Simulation summary

At the HISS level, cesium gold manganese bromide (Cs2AuMnBr6) [I4/mmm] shows a net magnetization of 0.40 Bohr magnetons per atom. According to HISS, WV2IrO8 [Imm2] has a net magnetization of 0.25 Bohr magnetons per atom. According to HSE12s, the intermetallic MnFe3Ni2(1 1 0) surface [P4mm] (4.0 Å slab) has a net magnetization of 2.67 Bohr magnetons per atom. According to r²SCAN, the intermetallic Fe3Ni4(1 1 0) surface [Immm] (10.1 Å slab) has a net magnetization of 1.69 Bohr magnetons per atom. At the rVV10 level, a sheet of Zr3VS8 [R-3m] (2 layers) shows a net magnetization of 0.08 Bohr magnetons per atom. At the HISS level, the intermetallic MnFe2PtNi2(1 1 0) surface [P4mm] (3.7 Å slab) (remark: not the ground state; doubtful: the cells may be in different spin or electronic states, so their differences needn't come from the stated change) shows a net magnetization of 2.23 Bohr magnetons per atom. At the r²SCAN level, the (0 0 1) surface of ferberite (FeWO4) [P2/c] (9.8 Å slab) shows a net magnetization of 0.67 Bohr magnetons per atom. According to BEEF-vdW, the intermetallic Co2Pt(1 1 0) surface [I4/mmm] (7.4 Å slab) has a net magnetization of 1.33 Bohr magnetons per atom. At the HSE06 level, the intermetallic Pd5Ni(10-10) surface [R32] (4.0 Å slab) shows a net magnetization of 0.55 Bohr magnetons per atom. At the r²SCAN level, the intermetallic Mn2Fe3Al4(10-10) surface [P-3m1] (3.5 Å slab) shows a net magnetization of 1.73 Bohr magnetons per atom. According to optB86b-vdW+SOC, iridium cobalt germanide (IrCoGe2) [Fm-3m] has a net magnetization of 0.35 Bohr magnetons per atom. At the PBEsol level, the intermetallic YCo2Zn(11-20) surface [R3m] (4.0 Å slab) shows a net magnetization of 0.41 Bohr magnetons per atom. At the PBEsol level, intermetallic MnFe2Co2 [Fmmm] shows a net magnetization of 1.71 Bohr magnetons per atom. At the r²SCAN level, intermetallic Cr3Co [Immm] shows a net magnetization of 0.58 Bohr magnetons per atom. At the PBEsol level, the (100) surface of Fe3Co [P4/nmm] (4.2 Å film) shows a net magnetization of 2.55 Bohr magnetons per atom. At the r²SCAN+SOC level, the NiAs-type CoSb(11-20) surface [P6_3/mmc] (3.8 Å slab) shows a net magnetization of 0.39 Bohr magnetons per atom.